| crystal | case | method | remark | vertical charge transition level above the VBM of amorphous La₂O₃ (charge +1 → 0) [eV] | Franck-Condon relaxation energy in charge state 0 after the vertical transition from +1 [eV] | vertical charge transition level above the VBM of amorphous La₂O₃ (charge 0 → +1) [eV] | Franck-Condon relaxation energy in charge state +1 after the vertical transition from 0 [eV] | ΔQ between the relaxed geometries of charge states +1 and 0 [amu^½ Å] |
|---|---|---|---|---|---|---|---|---|
| an O vacancy near the interface of amorphous La2O3 on amorphous SiO2 | 4.9 Å into the amorphous La2O3 from interface 1, at a site bonded to 4 La | hybrid DFT (HSE06) | one site in one model; the glass itself may hold the carrier; includes a wider rearrangement of the stack; not converged with the cell's size; this method missed its lab check; includes rebonding | 4.82 | 0.90 | 3.12 | 0.80 | 7.5 |